{"compound": "bare Ir(111)", "system": "recoil ejection of Ir from the surface, kick 25° from the outward normal at a random open azimuth to the Ir atom, which has 9 Ir-Ir bonds to the surface and is outermost, 0.76 nm² cell at 0 K, one trajectory after a recoil of 12.25 eV", "method": "r²SCAN molecular dynamics", "rise of the Ir (at 162.77 fs) [Å]": 3.54, "rise of the Ir (at 217.99 fs) [Å]": 4.02, "rise of the Ir (at 305.66 fs) [Å]": 4.52}